DFT results

Compound & Space group & Case & Method & Formation enthalpy [eV/atom] \\
\hline
Bi₂O₂(SO₄) & C2/c & - & DFT-LDA & -1.70 \\
CsCuO₂ & C2/c & - & r²SCAN+U & -1.21 \\
Bi₂GeO₅ & Cmc2₁ & - & DFT (PBE) & -1.40 \\
NbNBr & P2₁/m & non-spin-polarized & r²SCAN+rVV10 & -1.18 \\
Ca3C6ICl5 & R3m & - & r²SCAN+rVV10 & -1.56 \\
AgCu₃I₄ & P4̄3m & - & r²SCAN+rVV10 & -0.17 \\
CsYZn₃Se₅ & R3m & - & r2SCAN meta-GGA & -1.29 \\
Li₂Mg₃C₉Cl₈ & P3̄m1 & - & r²SCAN+rVV10 & -1.27 \\